| Compound | Functional | Length of the breaking I-H bond in the transition state [angstrom] | H···O distance in the TS geometry (bond making) [angstrom] | Magnitude of the TS imaginary frequency with the slab atoms held fixed [cm⁻¹] | net Bader charge of the adsorbate at the transition state [e] | ZPE correction to E$_a$,fwd [eV] |
|---|---|---|---|---|---|---|
| reaction HI* + O* → OH* + I* on Si-terminated ZrSi2(021) (axes c < a < b) | rev-vdW-DF2 | 1.74 | 1.50 | 95 | -1.43 | -0.02 |